Calculated properties

r2SCAN with semicore states gives an O atom (bonded to 3 In and 1 Ga at 2.11 to 2.19 Å) in InGaZnO4 in the amorphous phase (no defects, quench #6) (remark: such values missed their lab check; a learned potential made the glass) a ¹⁷O QCC (C_Q) of 1.45 MHz.

r2SCAN+rVV10 gives the band of the bend of OH bonded to two Hf (mixed with the skeletal bend at OH bonded to two Hf; antisymmetric Hf-O stretch of OH bonded to two Hf; the 5th highest in wavenumber of 5 such; one mode per cell) at the reacting site after the step O-H* + HfCl4 → O-HfCl3* + HCl on hydroxylated m-HfO2(001) surface at a bridging OH coverage of 7.6 nm⁻² (supercell cross-section 1.1 nm²) (remark: such values missed their lab check in r2SCAN+rVV10; the product may have lower forms; less sure, as it couples to atoms that were held) a harmonic vibrational wavenumber ν̃ of 525 cm-1.

PBE0-D3(BJ)//ωB97X-D3(BJ) predicts that gaseous CoBr2 (name: cobalt dibromide) (remark: not checked against measurements) has an IP_vert of 10.01 eV, a VEA of 2.49 eV, an adiabatic electron affinity (EA_a) of 2.54 eV and an anion vertical detachment energy of 2.65 eV.

r2SCAN+rVV10 gives TiO2:Ge (rutile, 1 Ge_Ti in 8 f.u.) ((110) film coherently strained to IrO2, space group Cm) (remark: not checked against measurements; for one orientation of the dopants) an O contribution to the valence band maximum of 1, a fractional contribution of titanium to the conduction band edge of 0.84, a fractional contribution of oxygen to the conduction band edge of 0.09 and a fractional contribution of germanium to the conduction band edge of 0.07.